an O vacancy with added H near the interface of amorphous SiO2 on amorphous InGaZnO4 (model 2), 3.4 Å into the amorphous InGaZnO4 from interface 2 / HSE (remark: one site in one model; the passivant doesn't stay bonded at the defect; includes a wider rearrangement of the stack; not checked against measurements) / binding energy (positive if bound) relative to interstitial H 5.0 Å into the amorphous InGaZnO4, Fermi level at the CBM of amorphous InGaZnO4: 0.56 eV